First-principles data

cubic indium sesquioxide, osmium substituting for indium, charge state +3, S = 1, In site with 6 O neighbors at 2.19 Å on average, approximate C2 symmetry | DD-PBE0 on HSE06 geometries | N↑ − N↓ summed over all In atoms 0.05 electrons | N↑ − N↓ summed over all O atoms 0.65 electrons | N↑ − N↓ summed over all Os atoms 1.30 electrons
indium monophosphide (InP), indium-on-phosphorus antisite, +3 charge state, S = 1/2, symmetry close to Cs | PBEsol on HSE06 geometries (remark: this charge is never the stable one) | N↑ − N↓ summed over all In atoms 0.60 electrons | N↑ − N↓ summed over all P atoms 0.41 electrons